the reaction Ta(CH3O)3N* → Ta(CH3O)2N* + CH3O* on N-terminated ε-TaN(10-11)
functional: harmonic transition-state theory on r²SCAN+rVV10//rev-vdW-DF2
remark: the same calculation in rev-vdW-DF2 missed its lab check on barriers
log10 of the rate constant of the forward reaction in s⁻¹ at 200 °C: 7.1
log10 of the rate constant of the forward reaction in s⁻¹ at 300 °C: 7.9
log10 of the rate constant of the forward reaction in s⁻¹ at 400 °C: 8.5
300 °C reverse rate constant per site at unit coverages, log10(k/s⁻¹): 1.7

surface reaction CH3N(CH2)CH2CN(CH3)CH3_ads → CH3N(CH)CH2CN(CH3)CH3_ads + H_ads on single-crystal Ni(111)
functional: harmonic transition-state theory on RPBE//rev-vdW-DF2
log10 of the rate constant of the forward reaction in s⁻¹ at 200 °C: 6.6
log10 of the rate constant of the forward reaction in s⁻¹ at 300 °C: 7.7
log10 of the rate constant of the forward reaction in s⁻¹ at 400 °C: 8.5
300 °C reverse rate constant per site at unit coverages, log10(k/s⁻¹): 8.0

the reaction RhF* + H* → Rh* + HF* on Rh(111)
functional: harmonic transition-state theory on RPBE//rev-vdW-DF2
remark: the saddle is only one stage's, and another may be higher; DFT didn't follow the whole path
log10 of the forward rate constant in s⁻¹ at 200 °C, per site at unit coverages: 1.7
log10 of the forward rate constant in s⁻¹ at 300 °C, per site at unit coverages: 3.7
log10 of the forward rate constant in s⁻¹ at 400 °C, per site at unit coverages: 5.0
300 °C reverse rate constant per site at unit coverages, log10(k/s⁻¹): 8.5

the reaction Sc(MeCp)3* → Sc(MeCp)2* + (MeCp)* on Al/Sc-terminated Al3Sc(111)
functional: harmonic transition-state theory on rev-vdW-DF2
remark: this method missed its lab check on barriers; only an estimate, as no saddle converged
log10 of the rate constant of the forward reaction in s⁻¹ at 200 °C: 4.6
log10 of the rate constant of the forward reaction in s⁻¹ at 300 °C: 6.0
log10 of the rate constant of the forward reaction in s⁻¹ at 400 °C: 7.0
300 °C reverse rate constant per site at unit coverages, log10(k/s⁻¹): -0.8
log₁₀ of the surface reaction probability per collision from the gas phase at 300 °C: -0.1

reaction Mo((CH3)3CNH)((CH3)3CN)(NH3)* → Mo((CH3)3CN)(NH3)* + (CH3)3CNH* on Mo/N-terminated β-Mo2N(001)
functional: harmonic transition-state theory on RPBE//rev-vdW-DF2
remark: the program warned about an electronic state
log10 of the rate constant of the forward reaction in s⁻¹ at 200 °C: 1.2
log10 of the rate constant of the forward reaction in s⁻¹ at 300 °C: 3.3
log10 of the rate constant of the forward reaction in s⁻¹ at 400 °C: 4.7
300 °C reverse rate constant per site at unit coverages, log10(k/s⁻¹): 11.1

surface reaction CF4_ads → CF3_ads + F_ads on single-crystal Ir(211)
functional: harmonic transition-state theory on optB88-vdW//rev-vdW-DF2
remark: the same calculation in rev-vdW-DF2 missed its lab check on barriers; the barrier may be too low, as DFT didn't follow the whole path
log10 of the rate constant of the forward reaction in s⁻¹ at 200 °C: -2.3
log10 of the rate constant of the forward reaction in s⁻¹ at 300 °C: 0.5
log10 of the rate constant of the forward reaction in s⁻¹ at 400 °C: 2.5
300 °C reverse rate constant per site at unit coverages, log10(k/s⁻¹): -8.1
log₁₀ of the surface reaction probability per collision from the gas phase at 300 °C: -12.0

reaction TiI4* + SiCl3* → TiI3* + SiCl3I* on Si-terminated C49-TiSi2(021) (axes a < c < b)
functional: harmonic transition-state theory on optB88-vdW//rev-vdW-DF2
remark: the same calculation in rev-vdW-DF2 missed its lab check on barriers; the surface itself rearranges; close to its periodic image, so may depend on the cell's size; further bonds break past the saddle
log10 of the forward rate constant in s⁻¹ at 200 °C, per site at unit coverages: 2.3
log10 of the forward rate constant in s⁻¹ at 300 °C, per site at unit coverages: 4.1
log10 of the forward rate constant in s⁻¹ at 400 °C, per site at unit coverages: 5.4

decomposition of adsorbed Al(CH3CH(CH2)CH3)Cl2 to surface-bound Al(CH3CH(CH2)CH3)Cl and one Cl adatom on the Al-terminated (110) surface of Al3Ti
functional: harmonic transition-state theory on rev-vdW-DF2
remark: this method missed its lab check on barriers
log10 of the rate constant of the forward reaction in s⁻¹ at 200 °C: 10.6
log10 of the rate constant of the forward reaction in s⁻¹ at 300 °C: 11.0
log10 of the rate constant of the forward reaction in s⁻¹ at 400 °C: 11.2
300 °C reverse rate constant per site at unit coverages, log10(k/s⁻¹): 12.3
log₁₀ of the surface reaction probability per collision from the gas phase at 300 °C: 0.0

elementary step SiFCH3* → CH3* + SiF* on Ni-terminated δ-phase Ni2Si(100) (b < a < c setting)
functional: harmonic transition-state theory on optB88-vdW//rev-vdW-DF2
remark: the same calculation in rev-vdW-DF2 missed its lab check on barriers
log10 of the rate constant of the forward reaction in s⁻¹ at 200 °C: 6.8
log10 of the rate constant of the forward reaction in s⁻¹ at 300 °C: 7.9
log10 of the rate constant of the forward reaction in s⁻¹ at 400 °C: 8.7
300 °C reverse rate constant per site at unit coverages, log10(k/s⁻¹): 9.6

formation of cyclo[C(C)CCCHCHCH]* and H* from cyclo[C(C)CCHCHCHCH]* on the Ru(10-15) facet
functional: harmonic transition-state theory on RPBE//rev-vdW-DF2
log10 of the rate constant of the forward reaction in s⁻¹ at 200 °C: 1.7
log10 of the rate constant of the forward reaction in s⁻¹ at 300 °C: 3.7
log10 of the rate constant of the forward reaction in s⁻¹ at 400 °C: 5.2
300 °C reverse rate constant per site at unit coverages, log10(k/s⁻¹): 5.7

WHO2Cl* + H* → WO2Cl* + H2* step on the (110) surface of W
functional: harmonic transition-state theory on optB88-vdW//rev-vdW-DF2
remark: the same calculation in rev-vdW-DF2 missed its lab check on barriers; probably too high; only an estimate, as no saddle converged
log10 of the forward rate constant in s⁻¹ at 200 °C, per site at unit coverages: -1.8
log10 of the forward rate constant in s⁻¹ at 300 °C, per site at unit coverages: 1.3
log10 of the forward rate constant in s⁻¹ at 400 °C, per site at unit coverages: 3.4
300 °C reverse rate constant per site at unit coverages, log10(k/s⁻¹): 5.0

reaction Ti(Cp)* → Ti(cyclo[CCHCHCHCH])* + H* on Al-terminated γ-TiAl(110)
functional: harmonic transition-state theory on RPBE//rev-vdW-DF2
log10 of the rate constant of the forward reaction in s⁻¹ at 200 °C: -7.7
log10 of the rate constant of the forward reaction in s⁻¹ at 300 °C: -4.2
log10 of the rate constant of the forward reaction in s⁻¹ at 400 °C: -1.7
300 °C reverse rate constant per site at unit coverages, log10(k/s⁻¹): 0.2

surface reaction CH3C(CH3)NH_ads → CH3C(CH3)N_ads + H_ads on single-crystal Mo(321)
functional: harmonic transition-state theory on RPBE//rev-vdW-DF2
log10 of the rate constant of the forward reaction in s⁻¹ at 200 °C: 3.2
log10 of the rate constant of the forward reaction in s⁻¹ at 300 °C: 4.9
log10 of the rate constant of the forward reaction in s⁻¹ at 400 °C: 6.2
300 °C reverse rate constant per site at unit coverages, log10(k/s⁻¹): -0.3
log₁₀ of the surface reaction probability per collision from the gas phase at 300 °C: -0.9

loss of a single Cl ligand (Al(acac)Cl2* → Al(acac)Cl* + Cl*) on CoAl(110) with mixed Al/Co termination, acac: acetylacetonate
functional: harmonic transition-state theory on r²SCAN+rVV10//rev-vdW-DF2
remark: the same calculation in rev-vdW-DF2 missed its lab check on barriers; the saddle has no imaginary mode on a rigid slab; the slab's lower magnetic state isn't used
log10 of the rate constant of the forward reaction in s⁻¹ at 200 °C: 7.7
log10 of the rate constant of the forward reaction in s⁻¹ at 300 °C: 8.5
log10 of the rate constant of the forward reaction in s⁻¹ at 400 °C: 9.0
log₁₀ of the surface reaction probability per collision from the gas phase at 300 °C: 0.0

CH3N* dissociation to CH2N* + H* over Si-terminated TiSi(210) (lattice constants b < c < a)
functional: harmonic transition-state theory on rev-vdW-DF2
remark: this method missed its lab check on barriers
log10 of the rate constant of the forward reaction in s⁻¹ at 200 °C: 5.7
log10 of the rate constant of the forward reaction in s⁻¹ at 300 °C: 6.9
log10 of the rate constant of the forward reaction in s⁻¹ at 400 °C: 7.7
300 °C reverse rate constant per site at unit coverages, log10(k/s⁻¹): 11.0

the reaction C2H4* → CH2CH* + H* on Si-terminated tetragonal WSi2(112)
functional: harmonic transition-state theory on r²SCAN+rVV10//rev-vdW-DF2
remark: the same calculation in rev-vdW-DF2 missed its lab check on barriers
log10 of the rate constant of the forward reaction in s⁻¹ at 200 °C: 0.4
log10 of the rate constant of the forward reaction in s⁻¹ at 300 °C: 2.6
log10 of the rate constant of the forward reaction in s⁻¹ at 400 °C: 4.1
300 °C reverse rate constant per site at unit coverages, log10(k/s⁻¹): 2.8
log₁₀ of the surface reaction probability per collision from the gas phase at 300 °C: -0.9

MoOCl* dissociation to MoO* + Cl* over the hexagonal MoSi2(10-11) surface with Si termination
functional: harmonic transition-state theory on r²SCAN+rVV10//rev-vdW-DF2
remark: the same calculation in rev-vdW-DF2 missed its lab check on barriers
log10 of the rate constant of the forward reaction in s⁻¹ at 200 °C: 3.2
log10 of the rate constant of the forward reaction in s⁻¹ at 300 °C: 4.9
log10 of the rate constant of the forward reaction in s⁻¹ at 400 °C: 6.0
300 °C reverse rate constant per site at unit coverages, log10(k/s⁻¹): 7.0

bond scission in adsorbed CH3NCH2 yielding CH3NCH* + H* on the Ni/Si termination of NiSi(010) (Miller indices for b < a < c)
functional: harmonic transition-state theory on rev-vdW-DF2
remark: this method missed its lab check on barriers
log10 of the rate constant of the forward reaction in s⁻¹ at 200 °C: 5.1
log10 of the rate constant of the forward reaction in s⁻¹ at 300 °C: 6.6
log10 of the rate constant of the forward reaction in s⁻¹ at 400 °C: 7.6
300 °C reverse rate constant per site at unit coverages, log10(k/s⁻¹): 7.2
log₁₀ of the surface reaction probability per collision from the gas phase at 300 °C: 0.0

the reaction AlH3(N(CH3)3)* → AlH3* + N(CH3)3* on Al/Ni-terminated NiAl(110) precovered with 2.4 acac per nm², 1.64 nm² cell, acac: acetylacetonate
functional: harmonic transition-state theory on RPBE//rev-vdW-DF2
remark: may be too fast, as any rise to the separated fragments isn't counted
log10 of the rate constant of the forward reaction in s⁻¹ at 200 °C: 13.0
log10 of the rate constant of the forward reaction in s⁻¹ at 300 °C: 13.1
log10 of the rate constant of the forward reaction in s⁻¹ at 400 °C: 13.1
log10 γ (reaction probability per gas-phase collision with the surface, no blocking by the layer, 300 °C): -7.3

NbI5(a) + H(a) → NbI4(a) + HI(a) on NbSi2(10-12) (Si-terminated)
functional: harmonic transition-state theory on rev-vdW-DF2
remark: this method missed its lab check on barriers; further bonds break past the saddle
log10 of the forward rate constant in s⁻¹ at 200 °C, per site at unit coverages: -1.2
log10 of the forward rate constant in s⁻¹ at 300 °C, per site at unit coverages: 1.3
log10 of the forward rate constant in s⁻¹ at 400 °C, per site at unit coverages: 3.1

reaction Al(EtCp)Cl* → AlCl* + (EtCp)* on Al/Ir-terminated IrAl(110)
functional: harmonic transition-state theory on optB88-vdW//rev-vdW-DF2
remark: the same calculation in rev-vdW-DF2 missed its lab check on barriers
log10 of the rate constant of the forward reaction in s⁻¹ at 200 °C: 11.0
log10 of the rate constant of the forward reaction in s⁻¹ at 300 °C: 11.4
log10 of the rate constant of the forward reaction in s⁻¹ at 400 °C: 11.6
300 °C reverse rate constant per site at unit coverages, log10(k/s⁻¹): 10.7

breakdown of CH3N(CH2)CH3 already adsorbed on Al-terminated θ-CuAl2(001) into co-products N(CH3)2* and CH2*
functional: harmonic transition-state theory on RPBE//rev-vdW-DF2
log10 of the rate constant of the forward reaction in s⁻¹ at 200 °C: 3.3
log10 of the rate constant of the forward reaction in s⁻¹ at 300 °C: 5.1
log10 of the rate constant of the forward reaction in s⁻¹ at 400 °C: 6.5
300 °C reverse rate constant per site at unit coverages, log10(k/s⁻¹): -3.9

the reaction SiHCl2* → SiCl2* + H* on Si-terminated NiSi2(111)
functional: harmonic transition-state theory on RPBE//rev-vdW-DF2
log10 of the rate constant of the forward reaction in s⁻¹ at 200 °C: 3.4
log10 of the rate constant of the forward reaction in s⁻¹ at 300 °C: 5.0
log10 of the rate constant of the forward reaction in s⁻¹ at 400 °C: 6.1
300 °C reverse rate constant per site at unit coverages, log10(k/s⁻¹): 6.2

reaction Co(tmeda)Cl2* + SiCl3* → Co(tmeda)Cl* + SiCl4* on Si-terminated CoSi2(111), tmeda: tetramethylethylenediamine
functional: harmonic transition-state theory on RPBE//rev-vdW-DF2
remark: close to its periodic image, so may depend on the cell's size; further bonds break past the saddle
log10 of the forward rate constant in s⁻¹ at 200 °C, per site at unit coverages: 3.0
log10 of the forward rate constant in s⁻¹ at 300 °C, per site at unit coverages: 4.4
log10 of the forward rate constant in s⁻¹ at 400 °C, per site at unit coverages: 5.4
300 °C reverse rate constant per site at unit coverages, log10(k/s⁻¹): 6.0